{"compound": "NiAgC₄N₄", "space_group": "Cmcm, #63", "method": "r2SCAN+D3(BJ)", "energy of formation [eV/atom]": 0.49}
{"compound": "Mg₂SSe", "space_group": "I-42d, #122", "method": "r2SCAN", "energy of formation [eV/atom]": -1.56}
{"compound": "HfPt₃S₈", "space_group": "P-3m1, #164", "method": "rVV10", "energy of formation [eV/atom]": -0.78}
{"compound": "Rb₂ZnGeTe₄", "space_group": "I-42m, #121", "method": "PET-OMAD-S (machine-learned potential)", "energy of formation [eV/atom]": -0.56}
{"compound": "In4BNP4", "space_group": "R3m", "method": "TM", "remark": "doubtful: it includes the strain energy of another functional's geometry", "energy of formation [eV/atom]": 0.14}
{"compound": "SrScZn4", "space_group": "Pmmm", "method": "PET-OMat-S (machine-learned potential)", "energy of formation [eV/atom]": -0.24}
{"compound": "Mg₂KGaS₄", "space_group": "I-42m, #121", "method": "r2SCAN+rVV10+SOC", "energy of formation [eV/atom]": -1.42}
{"compound": "MgHgS₂", "space_group": "P3m1, #156", "method": "HSE06", "energy of formation [eV/atom]": -0.90}
{"compound": "BaZnGaSn₂", "space_group": "I-4m2, #119", "method": "PBEsol", "energy of formation [eV/atom]": -0.41}
{"compound": "SrYAu₂Ga₂", "space_group": "P-3m1, #164", "method": "r2SCAN", "energy of formation [eV/atom]": -0.83}
{"compound": "Cs₂SrMgI₂Br₄", "space_group": "I4/mmm, #139", "method": "MACE-MPA-0+D3(BJ) (machine-learned potential)", "energy of formation [eV/atom]": -2.00}
{"compound": "TaNb₂Al", "space_group": "P4/mmm, #123", "method": "r2SCAN", "energy of formation [eV/atom]": -0.20}
{"compound": "BiSb₃Se₆", "space_group": "Pm, #6", "method": "rVV10", "energy of formation [eV/atom]": -0.29}
{"compound": "K₄Ca₄Bi₃As", "space_group": "I4mm, #107", "method": "r2SCAN", "energy of formation [eV/atom]": -0.91}
{"compound": "GaAlNP", "space_group": "P3m1, #156", "method": "LDA", "remark": "doubtful: it includes the strain energy of another functional's geometry", "energy of formation [eV/atom]": -0.50}
{"compound": "CaZn₂GaSi", "space_group": "I-4m2, #119", "method": "GAM", "energy of formation [eV/atom]": 0.01}
{"compound": "Hf₂Ru", "space_group": "P-3m1, #164", "method": "HSE06", "energy of formation [eV/atom]": -0.36}
{"compound": "Zr₃VN₄", "space_group": "Pmm2, #25", "method": "r2SCAN", "energy of formation [eV/atom]": -1.62}
{"compound": "AuCuInGaTe₄", "space_group": "I-4, #82", "method": "HSE06", "energy of formation [eV/atom]": -0.38}
{"compound": "Ag₂GeS₃", "space_group": "Cc, #9", "method": "r2SCAN+SOC", "remark": "doubtful: it includes the strain energy of another functional's geometry", "energy of formation [eV/atom]": -0.31, "lab value": "Ag2GeS3 (Cmc21): formation enthalpy = -198 kJ/mol (298 K, EMF)"}
{"compound": "NbMo", "space_group": "Imma", "method": "optPBE-vdW", "remark": "doubtful: it includes the strain energy of another functional's geometry", "energy of formation [eV/atom]": -0.12}
{"compound": "Eu₃Mg₂Cu₂P₄", "space_group": "P-3m1, #164", "method": "HSE06", "energy of formation [eV/atom]": -1.03}
{"compound": "MgCdSe₂", "space_group": "Cm, #8", "method": "r2SCAN", "energy of formation [eV/atom]": -1.11}
{"compound": "HgInPS", "space_group": "R3m, #160", "method": "HSE06", "energy of formation [eV/atom]": -0.33}